First-principles data

## orthorhombic WRh (space group Pmma, No. 51), -1.2% (010) biaxial strain
HSE results
frequency of the lowest Γ-point optical mode (negative values denote imaginary frequencies): 29.07 1/cm